1. ZrN [Fm-3m, No. 225], [100] tensile deformation with full transverse and shear relaxation: DFT (r2SCAN) (remark: past the first instability in r2SCAN) distance between the Zr-N neighbours that the load stretches most (at 10% tensile strain) 2.522 Å, distance between the Zr-N neighbours that the load stretches most (at 12.5% tensile strain) 2.580 Å, distance between the Zr-N neighbours that the load stretches most (at 15% tensile strain) 2.637 Å